Calculated properties

| Compound | Space group | System | Functional | Theoretical band gap [eV] |
|---|---|---|---|---|
| Zr3Ni | #223 | - | r²SCAN | 0.00 |
| Rb3TaTe4 | #217 | - | HSE06 | 2.09 |
| Al3Sc2In2N7 | #139 | (001) biaxial strain, ε = +1.5% | HSE06 | 1.81 |
| Y4InS3 | #139 | - | HSEsol | 0.00 |
| Mg3Y3PtCu2 | P-62m | - | LDA | 0.00 |
| Co2N | P-31m | - | PBEsol | 0.00 |
| Hg4Se3S | #8 | - | HSE06+D3(BJ) | 1.86 |
| LiO2 | #225 | - | HSE06 | 0.00 |
| Y6TaO12 | #148 | - | vdW-DF-C09 | 0.00 |
| CrRh5 | #123 | uniaxial [100] strain of -1.2% | MS-B86bl | 0.00 |
| C16H11IO | P1 | - | GW (G0W0@r²SCAN) | 4.10 |
| KNaBeGeCl6 | R3 | +2% biaxial strain in the (0001) plane | DD-r²SCANH | 7.14 |